{"compound": "BaCaAsBr", "space_group": "R-3m", "method": "PBEsol", "mean electron effective mass [electron masses]": 0.65}
{"compound": "MgHgS2", "space_group": "Pmc2_1", "method": "HSE06", "mean electron effective mass [electron masses]": 0.20}
{"compound": "SrAg2S2", "space_group": "I4_1/amd", "method": "PBEsol", "mean electron effective mass [electron masses]": 0.23}
{"compound": "SnPtS4", "space_group": "P-3m1", "method": "r²SCAN+D3(BJ)", "mean electron effective mass [electron masses]": 0.45}
{"compound": "Li2GaRhO4", "space_group": "P2/m", "method": "r²SCAN+D3(BJ)-ATM", "mean electron effective mass [electron masses]": 1.06}
{"compound": "LaTlO3", "space_group": "P6_3/mmc", "method": "PBEsol", "mean electron effective mass [electron masses]": 0.36}
{"compound": "In2AlGa3N6", "space_group": "P1", "method": "r²SCAN", "mean electron effective mass [electron masses]": 0.15}
{"compound": "CsGaSe2", "space_group": "C2/c", "method": "SCAN+rVV10", "mean electron effective mass [electron masses]": 0.63}